Simulation summary

* Al4SbP3 (#215): GGA-PBEsol lattice parameter a 5.642 Å